First-principles data

Task: estimate the AM05 result for Ba2SeH2 [I4/mmm].
Answer: bulk modulus K 35 GPa

Q: What does DFT-r2SCAN give for Hf4Mo [I4/m]?
A: The bulk modulus K is 113 GPa.

Task: estimate the WC result for NiRuSc2 [Fm-3m, #225].
Answer: bulk modulus K 140 GPa

Task: estimate the MACE-MPA-0 (machine-learned potential) result for MnZn3Se4 [P-42m].
Answer: bulk modulus K 55 GPa

Q: What does MACE-MPA-0 (machine-learned potential) give for AlFeMn2 [P4/mmm, #123] (remark: doubtful: it relaxed to a cell whose proportions differ from the given one's by over 8%)?
A: The bulk modulus K is 137 GPa.

Q: What does DFT-PBEsol give for Pb4MgS5 [Immm, #71]?
A: The bulk modulus K is 61 GPa.

Q: What does MACE-MPA-0 (machine-learned potential) give for Pt3V2 [I4/mmm, #139]?
A: The bulk modulus K is 235 GPa.

Task: estimate the PET-OMAD-S (machine-learned potential) result for BiAg3Te4 [I-42m, #121].
Answer: bulk modulus K 43 GPa

Task: estimate the MACE-MPA-0 (machine-learned potential) result for PdPtHf2 [Amm2, #38].
Answer: bulk modulus K 156 GPa

Task: estimate the DFT-PBEsol result for Ta2NbVN4 [P4mm] (remark: not the ground state; doubtful).
Answer: bulk modulus K 337 GPa

Task: estimate the PET-MAD-S 1.6 (machine-learned potential) result for CaP4 [P2_1/c, #14].
Answer: bulk modulus K 50 GPa

Task: estimate the DFT-PBEsol result for GaPV2O8 [C2/m, #12].
Answer: bulk modulus K 98 GPa

Q: What does DFT-PBEsol give for barium aluminum tantalate [Fm-3m, #225]?
A: The bulk modulus K is 176 GPa.

Task: estimate the AM05 result for SrCaAgAs [F-43m].
Answer: bulk modulus K 43 GPa

Task: estimate the DFT-PBEsol result for HgLi2SiS2Se2 [C2, #5].
Answer: bulk modulus K 41 GPa

Q: What does PET-OMat-S (machine-learned potential) give for CuRuAlCo [I4/mmm, #139]?
A: The bulk modulus K is 156 GPa.